Calculated properties

Compound & Case & Functional & Remark & Singlet–triplet splitting ΔE$_{ST}$ (singlet minus triplet, no ZPE) [eV] \\
\hline
gaseous WH5⁻ & triplet, anion of: tungsten pentahydride & PBE0-D3(BJ)//ωB97X-D3(BJ) & the singlet is spin-contaminated, so the true gap is probably about twice this & 0.25 \\
gaseous Ti(NEt2)2 & name: bis(diethylamido)titanium & B2GP-PLYP-D3(BJ)//ωB97X-D3(BJ) & the singlet is spin-contaminated, so the true gap is probably about twice this & 0.39 \\
gaseous ZrCpMe & name: (cyclopentadienyl)(methyl)zirconium & PBE0-D3(BJ)//ωB97X-D3(BJ) & the singlet is spin-contaminated, so the true gap is probably about twice this & 0.15 \\
gaseous Te(vinyl)⁺ & triplet, cation of: vinyltellurium & B2GP-PLYP-D3(BJ)//ωB97X-D3(BJ) & the singlet is spin-contaminated, so the true gap is probably about twice this & 0.31 \\
gaseous NbI3 & name: niobium triiodide & r²SCAN-D4//ωB97X-D3(BJ) & the singlet is spin-contaminated, so the true gap is probably about twice this & 0.23 \\
gaseous MoCl3(OtBu) & name: (tert-butoxo)trichloromolybdenum & r²SCAN-D4//ωB97X-D3(BJ) & the singlet is spin-contaminated, so the true gap is probably about twice this & 0.39 \\
gaseous TiCl(OH) & name: chloro(hydroxo)titanium & B2GP-PLYP-D3(BJ)//ωB97X-D3(BJ) & the singlet is spin-contaminated, so the true gap is probably about twice this & 0.43 \\
gaseous IrCl3(NH2)⁻ & triplet, anion of: amidotrichloroiridium & ωB97M-V//ωB97X-D3(BJ) & a ground state's spin is unsure & 0.07 \\
gaseous WCp⁻ & triplet, anion of: (cyclopentadienyl)tungsten & r²SCAN-D4//ωB97X-D3(BJ) & the singlet is spin-contaminated, so the true gap is probably about twice this; a ground state's spin is unsure & 0.18 \\
gaseous MoCl3(PMe3)2⁻ & triplet, anion of: trichlorobis(trimethylphosphine)molybdenum & r²SCAN-D4//ωB97X-D3(BJ) & the singlet is spin-contaminated, so the true gap is probably about twice this & 0.33 \\
gaseous Mo(NMe2)3⁺ & triplet, cation of: tris(dimethylamido)molybdenum & ωB97M-V//ωB97X-D3(BJ) & a ground state's spin is unsure & 0.08 \\
gaseous W(NtBu) & name: (tert-butylimido)tungsten & ωB97M-V//ωB97X-D3(BJ) & the singlet is spin-contaminated, so the true gap is probably about twice this & 0.41 \\
gaseous TeH⁺ & triplet, cation of: tellurium monohydride & ωB97M-V//ωB97X-D3(BJ) & the singlet is spin-contaminated, so the true gap is probably about twice this & 0.34 \\
gaseous NiF⁻ & triplet, anion of: nickel monofluoride & B2GP-PLYP-D3(BJ)//ωB97X-D3(BJ) & the singlet is spin-contaminated, so the true gap is probably about twice this; a ground state's spin is unsure & -0.20 \\
gaseous MoCl4(NH2)⁻ & triplet, anion of: amidotetrachloromolybdenum & ωB97M-V//ωB97X-D3(BJ) & the singlet is spin-contaminated, so the true gap is probably about twice this & 0.36 \\
gaseous ZrCpBr & name: bromo(cyclopentadienyl)zirconium & r²SCAN-D4//ωB97X-D3(BJ) & the singlet is spin-contaminated, so the true gap is probably about twice this & 0.15 \\
gaseous IrOBr4⁻ & triplet, anion of: tetrabromooxoiridium & ωB97M-V//ωB97X-D3(BJ) & the singlet is spin-contaminated, so the true gap is probably about twice this & 0.31 \\
gaseous Mo(NtBu)H⁻ & triplet, anion of: (tert-butylimido)hydridomolybdenum & B2GP-PLYP-D3(BJ)//ωB97X-D3(BJ) & the singlet is spin-contaminated, so the true gap is probably about twice this; a ground state's spin is unsure; spin-contaminated & 0.20 \\
gaseous WCl5(NCMe)⁻ & triplet, anion of: (acetonitrile)pentachlorotungsten & ωB97M-V//ωB97X-D3(BJ) & the singlet is spin-contaminated, so the true gap is probably about twice this & 0.31 \\
gaseous MoCpCl & name: chloro(cyclopentadienyl)molybdenum & B2GP-PLYP-D3(BJ)//ωB97X-D3(BJ) & the singlet is spin-contaminated, so the true gap is probably about twice this & 0.24 \\
gaseous RuI(CO)⁺ & triplet, cation of: carbonyliodoruthenium & B2GP-PLYP-D3(BJ)//ωB97X-D3(BJ) & the singlet is spin-contaminated, so the true gap is probably about twice this & 0.25 \\
gaseous Zr(OiPr)⁺ & triplet, cation of: isopropoxozirconium & ωB97M-V//ωB97X-D3(BJ) & the singlet is spin-contaminated, so the true gap is probably about twice this & 0.16 \\
gaseous Se(iPr)⁺ & triplet, cation of: isopropylselenium & r²SCAN-D4//ωB97X-D3(BJ) & the singlet is spin-contaminated, so the true gap is probably about twice this & 0.34 \\
gaseous MoOCl(NEtMe) & name: chloro(ethylmethylamido)oxomolybdenum & ωB97M-V//ωB97X-D3(BJ) & the singlet is spin-contaminated, so the true gap may differ much; a ground state's spin is unsure & 0.06 \\